Simulation summary

We ran r2SCAN on monoclinic CaLaRu₂Si₄ (space group Pm) and found that its plasma frequency is 3.08 eV, its rms Fermi velocity is 4.52 ×10⁵ m/s, its resistivity times mean free path is 25.5 ×10⁻¹⁶ Ω m², its lowest plasma frequency is 1.99 eV, its highest plasma frequency is 3.66 eV and its resistivity times mean free path along best axis is 18.1 ×10⁻¹⁶ Ω m².